DFT results

## bare Cu(111) vs. amorphous Si3N4 with 4.3 F and 4.3 NH per nm², initial uptake of tetrakis(tert-butoxo)hafnium with no inhibitor, precursor gas at 10 Pa
transition-state theory on rev-vdW-DF2//r2SCAN+rVV10 (no better than guessing on published processes) results
remark: this method missed its lab check on sticking probabilities; first steps on ideal surfaces, not a film's selectivity; one patch of a glass that a learned potential made; the limits are for a further step that takes 1 s or no time; the slab has a lower form; this approach missed its lab check on selectivity
log10(r_Cu(111) / r_F-Si3N4), lower limit, at 250 °C: -1.5
log10(r_Cu(111) / r_F-Si3N4), lower limit, at 350 °C: -2.9
log10 uptake-rate ratio Cu(111) / fluorinated Si3N4, upper limit, at 250 °C: 1.4
log10 uptake-rate ratio Cu(111) / fluorinated Si3N4, upper limit, at 350 °C: 1.3